r2SCAN run on Sr2Hf3O8 (space group C2/m) finished: bulk modulus = 119 GPa
r2SCAN run on Y2NbRh3 (space group R-3m) finished: bulk modulus = 148 GPa
r2SCAN run on VCuSb (space group P4/nmm) finished: bulk modulus = 93 GPa
r2SCAN run on Mg3In (space group I4/mmm) finished: bulk modulus = 44 GPa
r2SCAN run on SrY(BO3)2 (space group R-3) finished: bulk modulus = 91 GPa
r2SCAN run on CaMn2As2 (space group P-3m1) finished: bulk modulus = 59 GPa
r2SCAN run on BaCoGa3 (space group Pm-3m) finished: bulk modulus = 70 GPa
r2SCAN run on PtCrSnO6 (space group P4_2nm) finished: bulk modulus = 237 GPa